crystal  symmetry  theory  remark  highest zone-center phonon frequency [cm⁻¹]
AlYO$_3$  No. 156  PET-OMAD-S (machine-learned potential)  without LO-TO splitting  726